formula; symmetry; theory; net magnetic moment μ [μB per atom]
LuScAl6; Fm-3m; r2SCAN meta-GGA; 0.00
NaCuB3Se; I4/mmm; r2SCAN meta-GGA; 0.00
MgHf4Al4C7; P-3m1; r2SCAN meta-GGA; 0.00
LuBiCl6; R-3; r2SCAN+rVV10; 0.00
BaLa2MnO5; I4/mcm; r2SCAN+U; 0.00
LiCuBeSiS4; I-4; HSE06 hybrid DFT; 0.00
Sr3TiGeO7; I4mm; r2SCAN meta-GGA; 0.00
olivine-type Mn2SiS4; -; r2SCAN meta-GGA; 0.00
NaSc2HfO2N2; R-3m; r2SCAN+rVV10; 0.00
Zr2B2C; R-3m; r2SCAN meta-GGA; 0.00
SnGeSi4; R-3m; r2SCAN meta-GGA; 0.00
WMoO4; P-1; HSE06 hybrid DFT; 0.00
BeZnSn2As4; I-4; r2SCAN meta-GGA; 0.00
CsInReO4Br3; P1; HSE06 hybrid DFT; 0.00
Ba2CuTe4; P-4m2; r2SCAN meta-GGA; 0.00
Be2WSiN4; R3m; r2SCAN meta-GGA; 0.00
NbS2; C2/m; rev-vdW-DF2; 0.00
LiYVWO6; R3; r2SCAN+U; 0.00
FeWN2; P63/mmc; r2SCAN meta-GGA; 1.00
GeSi4O2S4; I-4m2; r2SCAN meta-GGA; 0.00
Li3TaMo2Os2Ir4; Immm; r2SCAN+rVV10; 0.00
BaY2S4; Pnma; HSEsol; 0.00
cubic perovskite SrGeO3; -; r2SCAN meta-GGA; 0.00
Sb2Te5; P-3m1; rev-vdW-DF2; 0.00